cubic InLi in Pm-3m, No. 221, (1 1 0)-oriented surface, film thickness 9.4 Å
functional: optB86b-vdW
remark: doubtful
density of states within about 0.2 eV of the Fermi level: 0.291 states/eV per atom

trigonal CGa2O in P3m1, No. 156, (11-20)-oriented surface, film thickness 8.3 Å
functional: DFT-PBE
remark: doubtful
density of states within about 0.2 eV of the Fermi level: 0.112 states/eV per atom

tetragonal Al4CuRu in I422, No. 97, (1 0 0)-oriented surface, film thickness 11.9 Å
functional: vdW-DF-C09
density of states within about 0.2 eV of the Fermi level: 0.506 states/eV per atom

orthorhombic CGeSi2 in Pmn21, No. 31
functional: DFT-PBEsol
density of states within about 0.2 eV of the Fermi level: 0.132 states/eV per atom